| Crystal | Case | Functional | Remark | Result |
|---|---|---|---|---|
| 180° domain wall on (010) in ferroelectric orthorhombic Pca2_1 Hf0.5Zr0.5O2 with Cr substituted for Hf at the wall | sign change of the tetragonal order parameter at a locally Pbca wall, polar sheets in register, layer-by-layer cation order along c, charge -1 defect at (x, y, z) = (0, 0, 0) of the nonpolar parent cell, one every 53 Å² of wall, O crosses the metal plane during wall migration | HSE06 on r2SCAN+rVV10 geometries | not checked against measurements; uncorrected for its images' field, which can attract the wall | Eb (wall step through the defect, easier direction) 0.753 eV; activation energy for the domain wall to step through the defect (harder direction) 0.908 eV; largest overall uphill energy for the domain wall to get past the defect, easier of the two directions 1.015 eV; ΔE_barrier for the DW to pass the defect, overall, harder direction 1.028 eV |
| polar orthorhombic Pca2₁ HfO2 with an O vacancy at the 180° domain wall on (010) | with the tetragonal pattern kept and the polar layers in register, at -1% biaxial strain across the polar axis, charge 0, defect at (0.25, 0.75, 0.25) of the non-polar parent's cell, 3-fold O site, one defect per 53 Å² of wall, wall moving with oxygen staying in its cation tetrahedron | PBEsol on r2SCAN+rVV10 geometries | not checked against measurements | Eb (wall step through the defect, easier direction) 0.095 eV; activation energy for the domain wall to step through the defect (harder direction) 0.095 eV; largest overall uphill energy for the domain wall to get past the defect, easier of the two directions 0.245 eV; ΔE_barrier for the DW to pass the defect, overall, harder direction 0.246 eV; intrinsic domain-wall motion barrier (no defect) for the same wall area 0.182 eV |
| P_N at the 180° domain wall parallel to (10-10) in hexagonal wurtzite AlN | IDB* zigzag wall, q = 0, 185 Å² of wall per defect, wall kept planar as it moves | LDA on r2SCAN+rVV10 geometries | not checked against measurements | Eb (wall step through the defect, easier direction) 5.630 eV; activation energy for the domain wall to step through the defect (harder direction) 5.731 eV; largest overall uphill energy for the domain wall to get past the defect, easier of the two directions 5.827 eV; ΔE_barrier for the DW to pass the defect, overall, harder direction 5.841 eV; intrinsic domain-wall motion barrier (no defect) for the same wall area 5.791 eV |
| vacant N site at the (11-20)-oriented 180° domain wall in w-GaN | armchair inversion domain boundary, defect charge state +1, one defect per 114 Å² of wall area, wall kept planar as it moves | r2SCAN on r2SCAN+rVV10 geometries | not checked against measurements; uncorrected for its images' field, which can attract the wall | Eb (wall step through the defect, easier direction) 1.974 eV; activation energy for the domain wall to step through the defect (harder direction) 1.974 eV; largest overall uphill energy for the domain wall to get past the defect, easier of the two directions 2.555 eV; ΔE_barrier for the DW to pass the defect, overall, harder direction 2.555 eV |
| 180° domain wall on (010) in ferroelectric orthorhombic Pca2_1 Hf0.5Zr0.5O2 with Zr substituted for Hf at the wall | tetragonal pattern kept, polar layers in register, cation planes ordered alternately along c, -1% biaxial strain transverse to the polar axis, charge 0, defect at (0, 0, 0) (non-polar parent cell), 1 defect per 53 Å² of wall, path with O staying inside its cation tetrahedron | LDA on r2SCAN+rVV10 geometries | not checked against measurements; may be far too low, as this method favours a form midway through the step | Eb (wall step through the defect, easier direction) 0.008 eV; activation energy for the domain wall to step through the defect (harder direction) 0.048 eV; intrinsic domain-wall motion barrier (no defect) for the same wall area 0.025 eV |